Simulation summary

Crystal & Symmetry & Case & Method & Result \\
\hline
Y$_3$Ag$_2$Al$_7$ & C2/m & Ga-for-Al substitution (6-fold site), 1 in 21 & LDA & electronic density of states near the Fermi level (within about 0.4 eV) 0.369 states/eV per atom \\
Sc$_2$Ir$_6$B & Fm$\bar{3}$m & - & PET-OMAD-S (machine-learned potential) & volume 14.1 Å^3/atom \\
Hf$_3$Zr$_2$S$_9$Se & P3m1 & - & RS-DDH & theoretical widest DOS gap near the Fermi level E$_F$ 1.156 eV; theoretical occupied-unoccupied gap 1.156 eV \\
TiNb$_2$Mo$_3$(010) slab & Cmm2 & 9.0 Å film & HSE06 & vacuum work function 4.60 eV \\